Relaxed structures from a DFT study of the etch step Cl(g) → Cl (on its neighbour Si), with none of the surface's bonds parted (the first reaction of Cl• near the Si-Si back bond of (*Ge)(*GeCl)(*Si)SiCl) on Si0.5Ge0.5(100)-(2×1), with one Cl on each dimer atom

They can include metastable forms and reference structures, such as a clean host or a free molecule. Learned potentials proposed many of the starting structures, and made any amorphous part.

A slab (Cl9Ge28H16Si28), relaxed in r2SCAN+rVV10 with the first 32 atoms held:
81
Lattice="11.0667 0 0 0 11.0667 0 0 0 27.5" pbc="T T F"
H 3.596 0.844 6.008
H 9.13 0.837 6.005
H 4.705 1.918 6.013
H 10.255 1.961 6.027
H 0.814 3.578 6.035
H 6.37 3.603 6.013
H 1.926 4.693 6.019
H 7.489 4.716 6.039
H 9.122 6.337 6.039
H 3.593 6.367 6
H 4.722 7.495 6.027
H 10.248 7.492 6.04
H 0.82 9.111 6.042
H 6.348 9.117 6.04
H 1.931 10.231 6.012
H 7.464 10.232 6.009
Ge 2.767 0 6.954
Ge 8.3 0 6.954
Si 0 2.767 6.954
Ge 5.533 2.767 6.954
Ge 2.767 5.533 6.954
Si 8.3 5.533 6.954
Si 0 8.3 6.954
Si 5.533 8.3 6.954
Si 1.383 1.383 8.337
Ge 6.917 1.383 8.337
Si 4.15 4.15 8.337
Ge 9.683 4.15 8.337
Si 1.383 6.917 8.337
Si 6.917 6.917 8.337
Ge 4.15 9.683 8.337
Ge 9.683 9.683 8.337
Si 2.738 2.79 9.682
Si 0.047 5.518 9.705
Ge 5.535 5.538 9.722
Ge 2.74 8.292 9.749
Si 8.256 8.3 9.682
Si 5.534 11.056 9.722
Ge 0.017 0.033 9.773
Ge 8.327 2.747 9.788
Ge 4.082 1.338 11.029
Ge 9.653 6.896 10.987
Si 1.378 4.133 11.109
Si 6.938 4.172 11.064
Ge 6.876 9.647 11.14
Si 1.441 9.734 11.104
Si 9.707 1.391 11.206
Ge 4.174 6.951 11.201
Ge 5.527 2.774 12.355
Si 8.276 5.548 12.398
Ge 11.053 8.331 12.356
Si 2.881 10.938 12.516
Si 0.052 2.756 12.551
Ge 2.741 5.516 12.603
Ge 8.307 11.043 12.612
Si 5.546 8.302 12.676
Si 1.444 1.271 13.763
Ge 9.678 4.214 13.819
Ge 6.805 1.401 13.906
Ge 4.224 4.108 13.926
Si 6.961 6.837 13.906
Ge 1.294 6.988 13.909
Si 9.744 9.616 13.881
Si 4.274 9.576 14.255
Ge 3.212 2.216 15.099
Ge 7.792 3.298 15.111
Si 10.56 6.014 15.147
Ge 8.838 7.756 15.127
Si 0.406 10.672 15.064
Si 4.981 0.542 15.236
Si 6.063 5.037 15.164
Ge 2.119 8.935 15.198
Cl 5.306 8.365 15.874
Cl 10.912 0.219 16.931
Cl 11.031 5.457 17.049
Cl 2.597 2.777 17.093
Cl 8.369 2.833 17.135
Cl 5.634 5.313 17.141
Cl 5.524 0.427 17.204
Cl 8.487 8.269 17.192
Cl 2.199 8.418 17.295

A slab (Cl9Ge28H16Si28, net moment 1 μB), relaxed in r2SCAN+rVV10 with the first 32 atoms held:
81
Lattice="11.0667 0 0 0 11.0667 0 0 0 27.5" pbc="T T F"
H 3.596 0.844 6.008
H 9.13 0.837 6.005
H 4.705 1.918 6.013
H 10.255 1.961 6.027
H 0.814 3.578 6.035
H 6.37 3.603 6.013
H 1.926 4.693 6.019
H 7.489 4.716 6.039
H 9.122 6.337 6.039
H 3.593 6.367 6
H 4.722 7.495 6.027
H 10.248 7.492 6.04
H 0.82 9.111 6.042
H 6.348 9.117 6.04
H 1.931 10.231 6.012
H 7.464 10.232 6.009
Ge 2.767 0 6.954
Ge 8.3 0 6.954
Si 0 2.767 6.954
Ge 5.533 2.767 6.954
Ge 2.767 5.533 6.954
Si 8.3 5.533 6.954
Si 0 8.3 6.954
Si 5.533 8.3 6.954
Si 1.383 1.383 8.337
Ge 6.917 1.383 8.337
Si 4.15 4.15 8.337
Ge 9.683 4.15 8.337
Si 1.383 6.917 8.337
Si 6.917 6.917 8.337
Ge 4.15 9.683 8.337
Ge 9.683 9.683 8.337
Si 2.724 2.805 9.668
Si 0.047 5.514 9.698
Ge 5.536 5.533 9.717
Ge 2.753 8.281 9.735
Si 8.259 8.301 9.682
Si 5.547 11.047 9.71
Ge 0.002 0.043 9.758
Ge 8.332 2.743 9.779
Ge 4.111 1.381 10.985
Ge 9.661 6.898 10.987
Si 1.366 4.126 11.122
Si 6.938 4.164 11.059
Si 1.401 9.701 11.06
Si 9.715 1.401 11.216
Ge 4.163 6.923 11.209
Ge 6.905 9.664 11.157
Ge 5.54 2.77 12.361
Si 8.281 5.54 12.372
Ge 11.056 8.32 12.366
Si 2.769 11.056 12.377
Si 0.034 2.767 12.568
Ge 2.727 5.495 12.593
Si 5.536 8.306 12.63
Ge 8.34 11.059 12.611
Si 1.434 1.296 13.827
Si 6.975 6.849 13.844
Si 4.102 9.766 13.848
Ge 6.829 1.411 13.921
Ge 4.217 4.09 13.927
Ge 9.654 4.233 13.863
Ge 1.291 6.962 13.925
Si 9.776 9.629 13.892
Si 5.015 0.441 15.131
Ge 3.271 2.179 15.118
Ge 7.77 3.31 15.133
Si 6.047 5.087 15.11
Ge 8.813 7.786 15.09
Ge 2.248 8.878 15.095
Si 0.481 10.608 15.083
Si 10.543 6.037 15.159
Cl 11.054 0.067 16.997
Cl 5.485 5.632 17.015
Cl 5.496 10.999 17.049
Cl 2.724 2.695 17.142
Cl 10.99 5.535 17.085
Cl 8.231 8.336 17.09
Cl 2.759 8.39 17.136
Cl 8.285 2.803 17.158
Cl 7.155 5.567 19.311

A slab (Cl9Ge28H16Si28, net moment 1 μB), relaxed in r2SCAN+rVV10 with the first 32 atoms held:
81
Lattice="11.0667 0 0 0 11.0667 0 0 0 27.5" pbc="T T F"
H 3.596 0.844 6.008
H 9.13 0.837 6.005
H 4.705 1.918 6.013
H 10.255 1.961 6.027
H 0.814 3.578 6.035
H 6.37 3.603 6.013
H 1.926 4.693 6.019
H 7.489 4.716 6.039
H 9.122 6.337 6.039
H 3.593 6.367 6
H 4.722 7.495 6.027
H 10.248 7.492 6.04
H 0.82 9.111 6.042
H 6.348 9.117 6.04
H 1.931 10.231 6.012
H 7.464 10.232 6.009
Ge 2.767 0 6.954
Ge 8.3 0 6.954
Si 0 2.767 6.954
Ge 5.533 2.767 6.954
Ge 2.767 5.533 6.954
Si 8.3 5.533 6.954
Si 0 8.3 6.954
Si 5.533 8.3 6.954
Si 1.383 1.383 8.337
Ge 6.917 1.383 8.337
Si 4.15 4.15 8.337
Ge 9.683 4.15 8.337
Si 1.383 6.917 8.337
Si 6.917 6.917 8.337
Ge 4.15 9.683 8.337
Ge 9.683 9.683 8.337
Si 2.726 2.803 9.669
Si 0.048 5.514 9.697
Ge 5.537 5.533 9.717
Ge 2.753 8.281 9.735
Si 8.258 8.302 9.683
Si 5.546 11.047 9.711
Ge 0.001 0.045 9.757
Ge 8.331 2.743 9.779
Ge 4.114 1.38 10.989
Ge 9.659 6.896 10.987
Si 1.365 4.125 11.119
Si 6.937 4.164 11.06
Si 1.4 9.702 11.059
Si 9.714 1.401 11.216
Ge 4.164 6.925 11.207
Ge 6.905 9.666 11.158
Ge 5.538 2.774 12.365
Si 8.28 5.54 12.374
Ge 11.052 8.326 12.366
Si 2.766 11.054 12.38
Si 0.032 2.768 12.565
Ge 2.732 5.49 12.586
Si 5.539 8.305 12.632
Ge 8.338 11.062 12.616
Si 1.433 1.302 13.823
Si 6.972 6.844 13.847
Ge 6.832 1.418 13.925
Ge 4.222 4.101 13.928
Ge 9.651 4.229 13.862
Ge 1.29 6.954 13.912
Si 9.771 9.628 13.9
Si 4.109 9.771 13.852
Si 5.011 0.457 15.131
Ge 3.267 2.191 15.108
Ge 7.757 3.327 15.135
Si 6.035 5.097 15.127
Ge 8.808 7.782 15.097
Ge 2.239 8.882 15.082
Si 0.476 10.62 15.083
Si 10.544 6.036 15.154
Cl 11.054 0.069 17
Cl 5.539 5.645 17.027
Cl 5.463 11.003 17.047
Cl 2.711 2.697 17.132
Cl 11.007 5.53 17.077
Cl 8.232 8.32 17.105
Cl 8.272 2.839 17.173
Cl 2.621 8.287 17.153
Cl 4.568 8.348 19.101
